Simulation summary

Within DFT (r2SCAN), orthorhombic SrSiN2 (space group No. 33) is found to have an average Bader charge of Sr of 1.49 e, an average Bader charge of Si of 3.16 e and an average Bader charge of N of -2.33 e.

Sr2NdCu2NbO8 (space group I4/mcm) was studied in r2SCAN+U, where its average Bader charge of Sr equals 1.64 e, its average Bader charge of Nd equals 2.18 e, its average Bader charge of Cu equals 1.11 e, its average Bader charge of Nb equals 2.86 e and its average Bader charge of O equals -1.32 e.

Within r2SCAN+rVV10, K2TeSe (space group Pnma) is found to have an average Bader charge of K of 0.79 e, an average Bader charge of Te of -0.59 e and an average Bader charge of Se of -0.99 e.

Within r2SCAN+U, trigonal Na5Cr(PO4)2F2 (space group No. 147) is found to have an average Bader charge of Na of 0.89 e, an average Bader charge of Cr of 1.99 e, an average Bader charge of P of 3.87 e, an average Bader charge of O of -1.57 e and an average Bader charge of F of -0.80 e.

monoclinic Ba3Zn2As4 (space group No. 12) was studied in r2SCAN+rVV10, where its average Bader charge of Ba equals 1.31 e, its average Bader charge of Zn equals 0.41 e and its average Bader charge of As equals -1.19 e.

Within r2SCAN+rVV10, monoclinic La4PtTe2S (space group No. 10) is found to have an average Bader charge of La of 1.56 e, an average Bader charge of Pt of -2.04 e, an average Bader charge of Te of -1.34 e and an average Bader charge of S of -1.53 e.

rhombohedral AuSb3 (space group No. 166) was studied in r2SCAN+rVV10, where its average Bader charge of Au equals -0.58 e and its average Bader charge of Sb equals 0.19 e.

triclinic ZnSb2H4F16 (space group No. 2) was studied in r2SCAN+rVV10, where its average Bader charge of Zn equals 1.57 e, its average Bader charge of Sb equals 3.40 e, its average Bader charge of H equals 0.77 e and its average Bader charge of F equals -0.72 e.